Simulation summary

Calculations on CuAgCdSnSe<sub>4</sub> in C2 with HSE06 (remark: doubtful: it includes the strain energy of another functional's geometry) yield a formation energy referenced to the I-42m phases of Cu<sub>2</sub>CdSnSe<sub>4</sub> and Ag<sub>2</sub>CdSnSe<sub>4</sub> of 0.300 meV per atom.